1. Ag3 In1 Sn2(010) (space group No. 63), thickness t = 12.8 Å: HSE work function 4.27 eV
2. ordered Mg0.4Cd0.4Zn0.2Te (space group No. 8), point defect Se_{Te} (site 1 of 5), on 1 of 15 sublattice sites: r2SCAN+D3(BJ)-ATM substitution energy -0.67 eV
3. Mo2 V3(11-20) (space group No. 166), thickness t = 4.2 Å: MS-B86bl (remark: doubtful: it includes the strain energy of another functional's geometry) surface energy 2.88 J/m2
4. Ba1 Ir1 Zr1 (space group No. 129): GGA-PBEsol formation energy -0.46 eV/atom
5. ZrPt6Ag (space group P4/mmm): PET-OMat-S (machine-learned potential) bulk modulus 202 GPa
6. Cd2 Hg1 S3 (space group No. 186): r2SCAN+rVV10 calculated widest gap near the Fermi level 0.777 eV, calculated gap between filled and empty levels 0.777 eV
7. KRhSe2 (space group C2/m): HSE shear modulus (Hill average) 33.46 GPa, Young's modulus (Hill average) 84.57 GPa, Poisson's ratio (Hill average) 0.264, longitudinal speed of sound in a polycrystal 4.385 km/s, transverse speed of sound in a polycrystal 2.483 km/s, elastic Debye temperature 289.3 K
8. Au1 Cu1 Pt1 Ti1 (space group No. 119), point defect V_{Au} (q = 0), 32-atom supercell: SG4 density of states within about 0.4 eV of the Fermi level 0.666 states/eV per atom
9. S4 Sn1 Zr1 (space group No. 11), two-dimensional (2D) nanosheet, 2 monolayers: HISS calculated band gap 2.46 eV
10. Fe1 Pt2, (10-10)-oriented film, thickness: approx. 13 Å: HSE work function 4.90 eV
11. Au2 Ba1 Se4 Si1 (space group No. 23), point defect V_{Se} (q = 0), 32-atom supercell: r²SCAN mean outward shift of the defect site's first shell of neighbours -1.094 Å, largest shift of a host atom 1.888 Å
12. N6 Sr1 (space group No. 70), point defect Si_{N} (3-fold site), on 1 of 36 sublattice sites: MACE-MPA-0 (machine-learned potential) substitution energy 2.34 eV